crystal & space group & system & method & result \\
\hline
Co3Pt2Cu & #12 & under biaxial strain of -1.5% in the (001) plane & DFT (PBEsol) & computed energy band gap 0.0 eV \\
TiPtSi2 & #47 & -3% strain applied along the [010] axis & DFT (r2SCAN) & density of electronic states g(E) within roughly 0.2 eV on either side of the Fermi level 0.517 states/eV per atom; average Fermi velocity 5.201 10⁵ m/s; strain-induced change in total energy 1.977 meV/atom; σ (uniaxial, tension positive) -1.674 GPa \\
ordered TiP0.5Sb0.5 & #194 & - & MS2 & formation energy -0.9 eV per atom \\
Ti7Mo & P4/mmm & - & AM05 & density of electronic states g(E) within roughly 0.2 eV on either side of the Fermi level 2.018 states/eV per atom \\